DFT results

* Sc$_2$O$_2$Te in P2$_1$/m: r²SCAN calculated direct band gap 1.75 eV